Calculated properties

Crystal, Symmetry, Theory, Remark, Highest zone-center phonon [cm⁻¹], observed
In₃Ga₂P₄As, No. 44, DFT-PBEsol, without LO-TO splitting, 343, -
Mg₂CdZnO₄, No. 8, DFT-PBE, without LO-TO splitting, 521, -
Pb₃SSeTe, No. 44, PET-OMat-S (machine-learned potential), without LO-TO splitting, 162, -
PbZnS₂, No. 160, PET-MAD-S 1.6 (machine-learned potential), without LO-TO splitting, 314, -
Zr₆CN₅, No. 65, MACE-MPA-0 (machine-learned potential), without LO-TO splitting, 502, -
Pt₂AuAg, No. 12, PET-OMAD-S (machine-learned potential), without LO-TO splitting, 195, -
NiAgAl₂, No. 12, EAM (force field), doubtful: it relaxed to a cell whose proportions differ from the given one's by over 8%; without LO-TO splitting, 307, -
TiNbN2, P-6m2, MACE-MPA-0 (machine-learned potential), without LO-TO splitting, 559, -
TaNbAl₆, No. 12, PET-OMat-S (machine-learned potential), without LO-TO splitting, 350, -
graphite (carbon), No. 194, DFT (LDA), without LO-TO splitting, 1617, "highest zone-centre phonon = 1588 cm⁻¹ (graphite, E2u intralayer mode, IR active, infrared reflectance)"
Ti₃CN₂, No. 12, PET-MAD-S 1.6 (machine-learned potential), without LO-TO splitting, 623, -
Ti₂CuAl₃, No. 8, EAM (force field), without LO-TO splitting, 307, -
InGaAl₂Sb₄, No. 8, MACE-MPA-0 (machine-learned potential), without LO-TO splitting, 285, -
Co₂PtPd, No. 47, DFT-PBE, without LO-TO splitting, 216, -
HfNb₃Ti₂C₆, No. 12, PET-OMat-S (machine-learned potential), without LO-TO splitting, 710, -
ScCdInO₄, No. 160, DFT (LDA), without LO-TO splitting, 596, -
Ni₂GaAs, No. 26, DFT-PBE, without LO-TO splitting, 267, -
YPbPS, No. 123, PET-OMAD-S (machine-learned potential), without LO-TO splitting, 210, -
Zn₂PBr, No. 156, PBEsol+D3(BJ), without LO-TO splitting, 373, -
SnGe₂SeTe₂, No. 156, DFT-PBEsol, without LO-TO splitting, 173, -
CoNiGeSi, P21/m, DFT-PBEsol, without LO-TO splitting, 411, -
YScN₂, No. 129, DFT-PBE, without LO-TO splitting, 598, -
Hf₄PtCd, No. 12, PET-MAD-S 1.6 (machine-learned potential), without LO-TO splitting, 166, -
BiSb₃Se₂Te₄, No. 8, DFT-PBE, without LO-TO splitting, 171, -
WMoN₂, No. 156, DFT-PBEsol, without LO-TO splitting, 741, -
Pb4SnSe4Te, R3m, PET-OMat-S (machine-learned potential), without LO-TO splitting, 150, -
Zr₂BC, No. 166, PET-OMat-S (machine-learned potential), without LO-TO splitting, 585, -
TiNbAlC, No. 186, PET-MAD-S 1.6 (machine-learned potential), without LO-TO splitting, 651, -
SrPbF₄, No. 166, DFT-PBEsol, without LO-TO splitting, 304, -
BiSb₃Se₄Te₂, No. 6, SevenNet-l3i5+D3(BJ) (machine-learned potential), without LO-TO splitting, 186, -
Ti₃WCN, No. 44, PET-OMat-S (machine-learned potential), without LO-TO splitting, 682, -
Ga₂CS, No. 160, DFT-PBEsol, without LO-TO splitting, 638, -